Simulation summary

HSE06 run on lutetium-doped wurtzite AlN (25% of cation sites), zero pressure, one Al36Lu12N48 SQS (remark: the same calculation in r2SCAN+rVV10 missed its lab check) finished: basal-plane high-frequency permittivity ε_∞,11, 3 ∥ c = 4.64, ε∞ (E ∥ c) = 4.81
r2SCAN+rVV10 run on neodymium-doped wurtzite GaN (4.17% of cation sites), zero pressure, one Ga46Nd2N48 SQS (remark: this method missed its lab check) finished: basal-plane high-frequency permittivity ε_∞,11, 3 ∥ c = 5.58, ε∞ (E ∥ c) = 5.72
LDA run on wurtzite-structure AlN containing 12.5 at.% magnesium and 12.5 at.% zirconium relative to total cations, zero pressure, one Al36Mg6Zr6N48 SQS (remark: the same calculation in r2SCAN+rVV10 missed its lab check) finished: basal-plane high-frequency permittivity ε_∞,11, 3 ∥ c = 5.11, ε∞ (E ∥ c) = 5.41
PBEsol run on wurtzite ZnO with Be on 33.3% of the cation sites, stress-free, one quasi-random Zn32Be16O48 cell (remark: the same calculation in r2SCAN+rVV10 missed its lab check) finished: basal-plane high-frequency permittivity ε_∞,11, 3 ∥ c = 4.13, ε∞ (E ∥ c) = 4.23
HSE06 run on boron-doped wurtzite Al0.67Sc0.33N (2.08% of cation sites), zero pressure, one Al31Sc16BN48 SQS (remark: the same calculation in r2SCAN+rVV10 missed its lab check) finished: basal-plane high-frequency permittivity ε_∞,11, 3 ∥ c = 4.76, ε∞ (E ∥ c) = 4.99
LDA run on wurtzite-phase AlN, (0001) thin film under -1% biaxial strain (remark: the same calculation in r2SCAN+rVV10 missed its lab check) finished: basal-plane high-frequency permittivity ε_∞,11, 3 ∥ c = 4.42, ε∞ (E ∥ c) = 4.66
LDA run on yttrium-doped wurtzite GaN (8.33% of cation sites), (0001) film, equibiaxial strain -3%, one SQS realization, cell contents Ga44Y4N48 (remark: the same calculation in r2SCAN+rVV10 missed its lab check) finished: basal-plane high-frequency permittivity ε_∞,11, 3 ∥ c = 5.74, ε∞ (E ∥ c) = 6.11
r2SCAN+rVV10 run on calcium-doped wurtzite Zn0.67Mg0.33O (8.33% of cation sites), zero pressure, one Zn28Mg16Ca4O48 SQS (remark: this method missed its lab check) finished: basal-plane high-frequency permittivity ε_∞,11, 3 ∥ c = 3.59, ε∞ (E ∥ c) = 3.64
PBEsol run on indium-doped wurtzite AlN (8.33% of cation sites), zero pressure, one Al44In4N48 SQS (remark: the same calculation in r2SCAN+rVV10 missed its lab check) finished: basal-plane high-frequency permittivity ε_∞,11, 3 ∥ c = 4.76, ε∞ (E ∥ c) = 4.99
PBEsol run on wurtzite-structure AlN containing 33.3 at.% magnesium and 16.7 at.% vanadium relative to total cations, zero pressure, one Al24Mg16V8N48 SQS (remark: the same calculation in r2SCAN+rVV10 missed its lab check; the gap is narrow, which makes responses unsure) finished: basal-plane high-frequency permittivity ε_∞,11, 3 ∥ c = 6.50, ε∞ (E ∥ c) = 7.11
PBEsol run on wurtzite AlN with In on 16.7% of the cation sites, (0001) film at -1% biaxial strain, one quasi-random Al40In8N48 cell (remark: the same calculation in r2SCAN+rVV10 missed its lab check) finished: basal-plane high-frequency permittivity ε_∞,11, 3 ∥ c = 4.95, ε∞ (E ∥ c) = 5.22
LDA run on wurtzite-structure Al0.75Sc0.25N containing 8.33 at.% zinc and 8.33 at.% titanium relative to total cations, zero pressure, one Al28Sc12Ti4Zn4N48 SQS (remark: the same calculation in r2SCAN+rVV10 missed its lab check) finished: basal-plane high-frequency permittivity ε_∞,11, 3 ∥ c = 5.76, ε∞ (E ∥ c) = 6.20
r2SCAN run on wurtzite AlN with Y on 8.33% of the cation sites, with the dopants confined to every second basal plane, stress-free, Al44Y4N48 cell (remark: the same calculation in r2SCAN+rVV10 missed its lab check) finished: basal-plane high-frequency permittivity ε_∞,11, 3 ∥ c = 4.46, ε∞ (E ∥ c) = 4.57
r2SCAN run on wurtzite-structure GaN containing 8.33 at.% calcium and 8.33 at.% titanium relative to total cations, (0001) film, equibiaxial strain +2%, one SQS realization, cell contents Ga40Ca4Ti4N48 (remark: the same calculation in r2SCAN+rVV10 missed its lab check) finished: basal-plane high-frequency permittivity ε_∞,11, 3 ∥ c = 5.90, ε∞ (E ∥ c) = 6.03
r2SCAN+rVV10 run on wurtzite-structure GaN containing 16.7 at.% magnesium and 16.7 at.% titanium relative to total cations, (0001) film, equibiaxial strain -2%, one SQS realization, cell contents Ga32Mg8Ti8N48 (remark: this method missed its lab check) finished: basal-plane high-frequency permittivity ε_∞,11, 3 ∥ c = 5.73, ε∞ (E ∥ c) = 6.01
HSE06 run on magnesium-doped wurtzite ZnO (58.3% of cation sites), zero pressure, one Mg28Zn20O48 SQS (remark: the same calculation in r2SCAN+rVV10 missed its lab check) finished: basal-plane high-frequency permittivity ε_∞,11, 3 ∥ c = 3.09, ε∞ (E ∥ c) = 3.14
LDA run on antimony-doped wurtzite AlN (25% of cation sites), zero pressure, one Al36Sb12N48 SQS (remark: the same calculation in r2SCAN+rVV10 missed its lab check) finished: basal-plane high-frequency permittivity ε_∞,11, 3 ∥ c = 7.79, ε∞ (E ∥ c) = 8.74
LDA run on wurtzite GaN with Zn on 4.17% of the cation sites and Ge on 4.17% of the cation sites, stress-free, one quasi-random Ga44Zn2Ge2N48 cell (remark: the same calculation in r2SCAN+rVV10 missed its lab check) finished: basal-plane high-frequency permittivity ε_∞,11, 3 ∥ c = 5.70, ε∞ (E ∥ c) = 5.89
PBEsol run on wurtzite AlN with Ga on 8.33% of the cation sites and La on 8.33% of the cation sites, stress-free, one quasi-random Al40Ga4La4N48 cell (remark: the same calculation in r2SCAN+rVV10 missed its lab check) finished: basal-plane high-frequency permittivity ε_∞,11, 3 ∥ c = 5.26, ε∞ (E ∥ c) = 5.38
PBEsol run on Zn-substituted wurtzite Al0.75Sc0.25N, 18.8% on cation sites, with 6.25% of N sites vacant to compensate, zero pressure, one Al27Sc12Zn9N45 SQS (remark: the same calculation in r2SCAN+rVV10 missed its lab check) finished: basal-plane high-frequency permittivity ε_∞,11, 3 ∥ c = 5.53, ε∞ (E ∥ c) = 5.96
r2SCAN+rVV10 run on magnesium-doped wurtzite ZnO (33.3% of cation sites), (0001) film, equibiaxial strain -1%, one SQS realization, cell contents Zn32Mg16O48 (remark: this method missed its lab check) finished: basal-plane high-frequency permittivity ε_∞,11, 3 ∥ c = 3.65, ε∞ (E ∥ c) = 3.74
LDA run on wurtzite-structure GaN containing 8.33 at.% zinc and 8.33 at.% titanium relative to total cations, (0001) film, equibiaxial strain 0%, one SQS realization, cell contents Ga40Zn4Ti4N48 (remark: the same calculation in r2SCAN+rVV10 missed its lab check) finished: basal-plane high-frequency permittivity ε_∞,11, 3 ∥ c = 6.13, ε∞ (E ∥ c) = 6.51
r2SCAN+rVV10 run on Na-substituted wurtzite Zn0.67Mg0.33O, 4.17% on cation sites, with 2.08% of O sites vacant to compensate, zero pressure, one Zn30Mg16Na2O47 SQS (remark: this method missed its lab check) finished: basal-plane high-frequency permittivity ε_∞,11, 3 ∥ c = 3.61, ε∞ (E ∥ c) = 3.68
HSE06 run on wurtzite-structure GaN containing 4.17 at.% calcium and 4.17 at.% silicon relative to total cations, zero pressure, one Ga44Ca2Si2N48 SQS (remark: the same calculation in r2SCAN+rVV10 missed its lab check) finished: basal-plane high-frequency permittivity ε_∞,11, 3 ∥ c = 5.07, ε∞ (E ∥ c) = 5.19
r2SCAN run on Ca-substituted wurtzite GaN, 6.25% on cation sites, with 2.08% of N sites vacant to compensate, zero pressure, one Ga45Ca3N47 SQS (remark: the same calculation in r2SCAN+rVV10 missed its lab check) finished: basal-plane high-frequency permittivity ε_∞,11, 3 ∥ c = 5.65, ε∞ (E ∥ c) = 5.79
LDA run on wurtzite GaN, (0001) film at +2% biaxial strain (remark: the same calculation in r2SCAN+rVV10 missed its lab check) finished: basal-plane high-frequency permittivity ε_∞,11, 3 ∥ c = 5.85, ε∞ (E ∥ c) = 5.86
r2SCAN run on wurtzite AlN with Gd on 16.7% of the cation sites, stress-free, one quasi-random Al40Gd8N48 cell (remark: the same calculation in r2SCAN+rVV10 missed its lab check) finished: basal-plane high-frequency permittivity ε_∞,11, 3 ∥ c = 4.83, ε∞ (E ∥ c) = 4.95
r2SCAN run on scandium-doped wurtzite GaN (8.33% of cation sites), (0001) film, equibiaxial strain +2%, one SQS realization, cell contents Ga44Sc4N48 (remark: the same calculation in r2SCAN+rVV10 missed its lab check) finished: basal-plane high-frequency permittivity ε_∞,11, 3 ∥ c = 5.64, ε∞ (E ∥ c) = 5.68
r2SCAN+rVV10 run on wurtzite-structure AlN containing 12.5 at.% zinc and 12.5 at.% germanium relative to total cations, zero pressure, one Al36Zn6Ge6N48 SQS (remark: this method missed its lab check) finished: basal-plane high-frequency permittivity ε_∞,11, 3 ∥ c = 4.57, ε∞ (E ∥ c) = 4.78
HSE06 run on wurtzite AlN with Sc on 4.17% of the cation sites, stress-free, one quasi-random Al46Sc2N48 cell (remark: the same calculation in r2SCAN+rVV10 missed its lab check) finished: basal-plane high-frequency permittivity ε_∞,11, 3 ∥ c = 4.21, ε∞ (E ∥ c) = 4.39
LDA run on scandium-doped wurtzite GaN (37.5% of cation sites), zero pressure, one Ga30Sc18N48 SQS (remark: the same calculation in r2SCAN+rVV10 missed its lab check) finished: basal-plane high-frequency permittivity ε_∞,11, 3 ∥ c = 6.21, ε∞ (E ∥ c) = 6.43
r2SCAN+rVV10 run on wurtzite-structure AlN containing 12.5 at.% boron and 12.5 at.% lanthanum relative to total cations, zero pressure, one Al36B6La6N48 SQS (remark: this method missed its lab check) finished: basal-plane high-frequency permittivity ε_∞,11, 3 ∥ c = 5.03, ε∞ (E ∥ c) = 5.13